DFT results

When Hf on Al's site next to interstitial H in alpha-Al2O3 (R-3c) (charge -1, C1 but nearly C3 symmetry, local vibrational mode: the 3rd highest of 3) is calculated with RPBE at r2SCAN's lattice, the harm. freq. is 1120 1/cm.
When the band of the rock of CH3 bonded to Si (2 modes per cell) at the reacting site after the step O-H* + SiMe2(NMe2)2 → O-SiMe(NMe2)2* + CH4 on hydroxylated (101) face of α-cristobalite SiO2 with 4.9 OH nm⁻² present as single silanols (A_cell = 1.6 nm²) is calculated with PBEsol (remark: such values missed their lab check in r2SCAN+rVV10; the product may have lower forms), the intensity-weighted band center in the harmonic approximation is 785 1/cm.
We ran PBEsol at r2SCAN's lattice on the nitrogen-magnesium pair (N_C–Mg_Si) in 4H-silicon carbide (4H polytype, charge -1, Cs symmetry, local vibrational mode: the highest of 2, in a phonon gap) (remark: its lab check passed, but had no case like this) and found that its harm. freq. is 713 1/cm.
When a gain peak (mostly the antisymmetric N-C stretch of CH3 bonded to N) in the infrared difference spectrum (after less before, reacting groups only, field normal to the surface, 20 cm-1 line width) of the step N-H* + HfCp(NMe2)3 → N-Hf(C5H5)(NMe2)2* + HNMe2 on β-Si3N4(0001) with 6.0 NH2 and 6.0 NH per nm² (1.5 nm² cell) is calculated with r2SCAN+rVV10 (remark: such values missed their lab check in r2SCAN+rVV10; the product may have lower forms), the harm. freq. is 1162 1/cm.
We ran rev-vdW-DF2 on the band of the antisymmetric C-H stretch of CH3 bonded to Si (the lower in wavenumber of 2 such; 2 modes per cell) at the reacting site after the step SiMe3(NMe2) → SiMe3* + NMe2* on bare AlN(10-10) (A_cell = 0.9 nm²) (remark: the product may have lower forms) and found that its intensity-weighted band center in the harmonic approximation is 3004 1/cm.
We ran r2SCAN+rVV10 on the band of the skeletal bend at Zr bonded to seven O (mixed with the skeletal bend at Mo bonded to Cl and four O; 3 modes per cell) at the reacting site after the step O-H* + MoO2Cl2 → O-MoO2Cl* + HCl on hydroxylated m-ZrO2(-111) with 4.5 bridging OH/nm² (A_cell = 1.3 nm²) (remark: such values missed their lab check in r2SCAN+rVV10; the product may have lower forms; less sure, as it couples to atoms that were held) and found that its intensity-weighted band center in the harmonic approximation is 505 1/cm and its harmonic wavenumber with deuterium substituted for hydrogen is 503 1/cm.
When gaseous CoH2⁻ (triplet, anion of: cobalt dihydride) is calculated with ωB97X-D3(BJ), the mode 1 harmonic frequency (4 modes sorted low to high) is 551 1/cm, the mode 2 harmonic frequency (4 modes sorted low to high) is 552 1/cm, the mode 3 harmonic frequency (4 modes sorted low to high) is 1393 1/cm and the mode 4 harmonic frequency (4 modes sorted low to high) is 1527 1/cm.
When the band of the scissor of NH2 bonded to Si (2 modes per cell) on amorphous Si2N2O with 1.7 NH2, 3.4 OH and 3.4 NH per nm² (1.2 nm² cell) is calculated with r2SCAN+rVV10 (remark: such values missed their lab check in r2SCAN+rVV10; one small patch, and a learned potential made the glass), the intensity-weighted band center in the harmonic approximation is 1579 1/cm and the harmonic wavenumber with deuterium substituted for hydrogen is 1185 1/cm.
We ran rev-vdW-DF2 on the band of the rock of GeH3 bonded to Ge (4 modes per cell) at the reacting site after the step Ge2H6(g) → GeH3* + GeH3* (at the two atoms of one dimer (bare Ge and bare Ge)) on otherwise H-terminated Si(001)-2×1 (A_cell = 2.4 nm²) (remark: the product may have lower forms) and found that its intensity-weighted band center in the harmonic approximation is 439 1/cm.
When gaseous PbH3⁺ (singlet, cation of: lead trihydride) is calculated with ωB97X-D3(BJ), the mode 1 harmonic frequency (6 modes sorted low to high) is 598 1/cm, the mode 2 harmonic frequency (6 modes sorted low to high) is 598 1/cm, the mode 3 harmonic frequency (6 modes sorted low to high) is 701 1/cm, the mode 4 harmonic frequency (6 modes sorted low to high) is 1989 1/cm, the mode 5 harmonic frequency (6 modes sorted low to high) is 2033 1/cm and the mode 6 harmonic frequency (6 modes sorted low to high) is 2033 1/cm.
We ran HSE06 at r2SCAN's lattice on hydrogen at an interstitial site (H_i) in monoclinic hafnium oxide (No. 14) (charge +1, C1 symmetry, local vibrational mode: the highest of 2, mainly a stretch of O-H) and found that its harm. freq. is 3551 1/cm.
When the band of the in-plane vibration of H bonded to three Ru (the lower in wavenumber of 2 such; 26 modes per cell) on Ru(0001), with a full layer of H in fcc hollows (1.0 nm² cell) is calculated with r2SCAN+rVV10 (remark: such values missed their lab check in r2SCAN+rVV10), the intensity-weighted band center in the harmonic approximation is 892 1/cm and the harmonic wavenumber with deuterium substituted for hydrogen is 631 1/cm.